We ran r2SCAN+rVV10 on a 2D sheet of Cl₆Mg₂Mn and found that its electron affinity is 3.76 eV. We ran DFT-PBEsol on the BeS₂Se₂Zn₃(11-20) surface in R3m (3.8 Å thick) and found that its electron affinity is 3.12 eV. We ran HSE12s on the Cu₂P₂Th(11-20) surface in P-3m1 (7.9 Å thick) and found that its electron affinity is 3.15 eV. When the Mg₃MnO₄(100) surface in I4/mmm (4.3 Å thick) is calculated with r2SCAN+rVV10 (remark: not the ground state), the electron affinity is 2.02 eV. We ran DFT-r2SCAN on the (11-20) surface of KIrS2 in R-3m (7.4 Å film) and found that its electron affinity is 3.01 eV. When the beta-NaFeO2-type InLiS₂(100) surface (13.8 Å thick) is calculated with DFT-HSE06, the electron affinity is 3.82 eV. When the Cd₄S₄TeZn(010) surface in Imm2 (8.3 Å thick) is calculated with DFT (LDA), the electron affinity is 4.42 eV. When a 2D sheet of BiScTe₃ in R3m (thickness 1 layer) is calculated with DFT-r2SCAN (remark: doubtful), the electron affinity is 4.59 eV. When a 2D sheet of S₆Se₄Sn₅ in C2/m (thickness 1 layer) is calculated with rVV10, the electron affinity is 5.49 eV. We ran DFT-PBEsol on the (110) surface of Cs2KRhF6 in Fm-3m (12.7 Å film) and found that its electron affinity is 2.67 eV. When a 2D sheet of 1T-Br₂V (4-layer) is calculated with r2SCAN+D3(BJ) (remark: not the ground state), the electron affinity is 3.04 eV. We ran DFT (LDA) on the F₆HfRb₂(11-20) surface in P-3m1 (9.1 Å thick) and found that its electron affinity is 1.93 eV. We ran DFT-r2SCAN on the PbPo₂Sn(11-20) surface in R-3m (9.2 Å thick) and found that its electron affinity is 3.93 eV. When the F₆MgSn(11-20) surface in R-3 (8.0 Å thick) is calculated with DFT-r2SCAN, the electron affinity is 4.22 eV. When the CGe₃Si₆(11-20) surface in R3m (3.7 Å thick) is calculated with DFT-HSE06, the electron affinity is 4.40 eV. We ran DFT-r2SCAN on the PbSe₂Sn(100) surface in P4/nmm (4.4 Å thick) and found that its electron affinity is 3.39 eV.